Computed values

Ni6CrNb (Pmm2) / DFT-r2SCAN / mean Bader charge (Nb) 1.27 e / mean Bader charge (Cr) 0.87 e / mean Bader charge (Ni) -0.36 e